DFT results

## TiAuAl2 (space group No. 123), neutral Ti vacancy defect, simulation box of 32 atoms
optB88-vdW results
N(E) within ~0.4 eV of E_F: 0.504 states/eV per atom

## LaPd2Al4Si (space group No. 129), Au substituting for Pd (5-fold site), 1 in every 8 substituted
r2SCAN results
N(E) within ~0.4 eV of E_F: 0.323 states/eV per atom

## Fe4NiInGa (space group No. 8)
r2SCAN results
N(E) within ~0.4 eV of E_F: 0.553 states/eV per atom
spin polarisation in the vicinity of the Fermi level: -36.07 %
largest local magnetic moment (spin contribution): 2.757 μ_B
formation energy referenced to the R-3m phases of Fe4NiGa2 and Fe4NiIn2: 16.39 meV/atom

## Zr2TiRh3 (space group No. 71)
HSE06 results
N(E) within ~0.4 eV of E_F: 0.393 states/eV per atom